DFT results

| formula | space group | theory | result |
|---|---|---|---|
| orthorhombic Sc$_4$Cu$_3$Ag | Pmmm | r2SCAN | nearest-neighbour Sc–Cu distance 2.76 angstrom; nearest-neighbour Sc–Ag distance 2.85 angstrom |
| Ti2Ru3As2 | R3m | r2SCAN | energy separation between the two highest valence bands 0.00 eV |
| cubic MoCr | Pm-3m | r2SCAN | total magnetic moment per atom 0.10 Bohr magnetons per atom |
| Pd4Au3Sn | I4/mmm | r2SCAN | 5p orbital population per Sn atom (occupied states) 2.5; centroid of the occupied Sn 5p PDOS (E$_F$ = 0) -4.48 eV |
| tetragonal CoBe$_{12}$ | I4/mmm | r2SCAN | unscreened Drude plasma energy 3.82 eV; lowest unscreened intraband plasma energy over electric-field directions 3.60 eV; lowest bulk plasmon energy 20.09 eV; solar absorptance α$_s$ (opaque) 47 %; luminous transmittance of a 10 nm thick film 25 %; energy width ΔE of the hyperbolic window 0.00 eV |
| orthorhombic Zr$_3$PdPt$_2$Zn$_2$Al | Amm2 | r2SCAN | average Bader volume per Zr atom 13.8 Å3; average Bader volume per Pd atom 23.5 Å3; average Bader volume per Pt atom 26.3 Å3; average Bader volume per Zn atom 15.2 Å3; average Bader volume per Al atom 9.0 Å3 |
| orthorhombic Ba$_2$CuUS$_5$ | Cmc2$_1$ | HSE06 | calculated band gap E$_g$ 1.09 eV |
| monoclinic HfNbNiSi$_2$ | C2/m | r2SCAN | N(E$_F$) including spin-orbit coupling 0.46 per eV per atom; SOC-corrected cohesive energy 6.07 eV atom⁻¹ |
| tetragonal YCuSbO | P4/nmm | r2SCAN | stiffness coefficient c$_{11}$ 130 GPa; stiffness coefficient c$_{12}$ 77.1 GPa; stiffness coefficient c$_{13}$ 54.1 GPa; stiffness coefficient c$_{33}$ 112 GPa; stiffness coefficient c$_{44}$ 33.3 GPa; stiffness coefficient c$_{66}$ 54.2 GPa |
| tetragonal CaLaCo$_4$P$_4$ | P4/mmm | r2SCAN | calculated band gap E$_g$ 0.00 eV |
| tetragonal Sr$_2$MgRh$_3$Zn$_4$ | P-4m2 | r2SCAN | stiffness coefficient c$_{11}$ 108 GPa; stiffness coefficient c$_{12}$ 48.1 GPa; stiffness coefficient c$_{13}$ 72.7 GPa; stiffness coefficient c$_{33}$ 112 GPa; stiffness coefficient c$_{44}$ 31.8 GPa; stiffness coefficient c$_{66}$ 27.4 GPa |
| cubic Hg$_3$Tl | Pm-3m | r2SCAN | minimum Hg–Hg interatomic distance 3.38 angstrom; nearest-neighbour Hg–Tl distance 3.38 angstrom |
| CaCu4ZnGa2 | R-3m | r2SCAN | ρλ product along the least favorable axis 16.7 ×10⁻¹⁶ Ω m² |
| orthorhombic Ba$_3$Bi$_4$ | Cmcm | r2SCAN+rVV10 | DOS at the Fermi level 0.22 per eV per atom |
| orthorhombic Ir$_2$GeSb | Pmc2$_1$ | r2SCAN | stiffness coefficient c$_{44}$ 81.9 GPa; stiffness coefficient c$_{55}$ 88.2 GPa; stiffness coefficient c$_{66}$ 77.5 GPa |
| tetragonal BaMg$_2$GaGe | I4mm | r2SCAN | absorptive part of the interband relative permittivity at 3 eV 13; absorptive part of the interband relative permittivity at 5 eV 5.5 |